Simulation summary

Formula & Space group & Method & Remark & Alloy formation enthalpy from the R-3m parent compounds Hf$_{3}$Sn$_{3}$N$_{8}$ and Zr$_{3}$Sn$_{3}$N$_{8}$ [meV/atom] \\
\hline
HfZr$_{2}$Sn$_{3}$N$_{8}$ & C2/m & SCAN & doubtful: it includes the strain energy of another functional's geometry & 0.806 \\
Hf$_{2}$ZrSn$_{3}$N$_{8}$ & C2/m & SCAN & doubtful: it includes the strain energy of another functional's geometry & 0.803 \\